- Sc2SbO (Pmmn), species: O2: DFT (r2SCAN) energy given off on taking up O2 12.19 eV per molecule, mass that the first step takes up as O2 3.5 %
- NiPr3 (Pnma, no. 62), species: O2: DFT (r2SCAN) energy given off on taking up O2 11.78 eV per molecule, mass that the first step takes up as O2 2.5 %
- GaSc3C (Pm-3m, no. 221), species: O2: DFT (r2SCAN) energy given off on taking up O2 12.04 eV per molecule, mass that the first step takes up as O2 7.4 %
- Hf4BN2 (Cmcm), species: O2: DFT (r2SCAN) energy given off on taking up O2 11.25 eV per molecule, mass that the first step takes up as O2 2.1 %
- CrB-type TaB, species: O2: DFT (r2SCAN) energy given off on taking up O2 7.90 eV per molecule, mass that the first step takes up as O2 33.4 %
- V2Ta2C3 (C2/m, no. 12), species: O2: DFT (r2SCAN) energy given off on taking up O2 8.31 eV per molecule, mass that the first step takes up as O2 1.4 %
- Ga2AuTi (P4/mmm, no. 123), species: O2: DFT (r2SCAN) energy given off on taking up O2 9.23 eV per molecule, mass that the first step takes up as O2 3.3 %
- WTiB (Cmcm, no. 63), species: O2: DFT (r2SCAN) energy given off on taking up O2 10.92 eV per molecule, mass that the first step takes up as O2 1.0 %